Computed values

[DFT-r2SCAN] filled skutterudite CeFe₄P₁₂: E_coh = 4.32 eV/atom
[DFT-r2SCAN] rhombohedral Bi₂Te₃: E_coh = 2.55 eV/atom [experiment: cohesive energy 2.34 eV per atom (heats of formation)]
[r2SCAN+rVV10] Nb₂SnC MAX phase in P6₃/mmc: E_coh = 6.70 eV/atom
[DFT-r2SCAN] SnGeS₃ in P2₁/c: E_coh = 3.65 eV/atom
[r2SCAN+rVV10] pyrochlore Y₂Ti₂O₇: E_coh = 7.21 eV/atom
[r2SCAN+rVV10] nantokite (CuCl): E_coh = 3.30 eV/atom [experiment: cohesive energy 596 kJ/mol (heats of formation)]
[RPA] IrO₂ in P4₂/mnm, on the r2SCAN structure: E_coh = 4.85 eV/atom [experiment: cohesive energy 4.6736 eV per atom (tetragonal, 0 K)]
[DFT-r2SCAN] Sr₃Cu₂Sc₂O₅S₂ in I4/mmm: E_coh = 5.60 eV/atom